Within rev-vdW-DF2, the elementary step CH₃CH(CH₂)NC(CH₂)NC(CH₃)CH₃* → CH₃CH(CH₂)NC(CH₂)N* + CH₃CCH₃* on NiSi(111) with mixed Ni/Si termination (remark: not checked against measurements; the surface itself rearranges) is found to have a ΔE_r (each adsorbed species calculated separately) of -0.35 eV.
The ligand transfer F* + Hacac → acac* + HF, which hands acac to a top La atom (originally bonded to 9 F) on LaF₃ (0001) surface (1.33 nm² cell) was studied in ωB97M-V//r²SCAN+rVV10 (remark: not checked against measurements; other bonds change too), where its energy of the adsorbed products relative to the separated reactants, before desorption equals -0.46 eV.
Within r²SCAN+rVV10//rev-vdW-DF2, the reaction Al(N(CH3)2)2Cl* → Al(N(CH3)2)Cl* + N(CH3)2* on Al/Co-terminated CoAl(110) (remark: this method puts whole depositions too far uphill; the slab's lower magnetic state isn't used) is found to have a ΔE_r (each adsorbed species calculated separately) of -0.12 eV.
Within rev-vdW-DF2, the reaction Ru(C2H5)Cp(CO)2* → Ru(cyclo[CCHCHCHCH])(C2H5)(CO)2* + H* on Ru(10-11) (remark: this method puts whole depositions too far uphill; a ligand is bound by another atom than usual; a pose with a barely broken bond is lower) is found to have a ΔE_r (each adsorbed species calculated separately) of -1.41 eV.